Computed values

| Crystal | Case | Method | Remark | Net Co growth per cycle (400 °C) [atoms/nm²] | Net Si growth per cycle (400 °C) [atoms/nm²] |
|---|---|---|---|---|---|
| thermal ALD cycle Co(CH2CHCH2)(CO)3 → purge → SiH3N(CH3)2 → purge for CoSi on the Co/Si-terminated (100) surface of CoSi | doses: 10 Pa for 2 s then 100 Pa for 10 s, with 5 s purges | a mean-field microkinetic model on r²SCAN+rVV10//rev-vdW-DF2 (worse than guessing on published processes) | this model missed its lab check; growth from the precursor alone may be false; the model has no sink for the precursor's carbon, so any that stays limits growth; the slab's lower magnetic state isn't used; unlimited, CVD-like growth from an endless supply of gas, off the film's composition, with solid C favoured | 0.22 | 0.44 |